Simulation summary

Q: What does r2SCAN give for B4 La1 Ru1 [Pbam]?
A: The mean atomic volume is 11 Å³ per atom.

Task: estimate the r2SCAN result for HoSbO4 [P21/c].
Answer: mean atomic volume 12 Å³ per atom